Compound  System  Functional  Remark  CBM depth below vacuum [eV]
InCrS₃  neutral Cr on the In site in a sheet, 20-atom supercell  DFT-PBEsol  doubtful  5.52